Calculated properties

crystal, symmetry, system, functional, elastic strain energy [meV/atom], uniaxial normal stress (compression negative) [GPa]
GaAl₄As₅, No. 44, under uniaxial strain of -0.5% in the [001] direction, PBE, 0.136, -0.366
ScNbNi₂, No. 6, under uniaxial strain of -1.5% in the [001] direction, MACE-MPA-0 (machine-learned potential), 0.633, -0.874